DFT results

Formula & System & Functional & a-axis length [angstrom] & c-axis lattice parameter [angstrom] & Mean dopant–neighbour distance over the 4 closest atoms [angstrom] & Change in cell volume per atom [%] \\
\hline
beta-BeO & P(O) center, 1 in 16 & HSE06 & 4.692 & 2.747 & 2.001 & 6.761 \\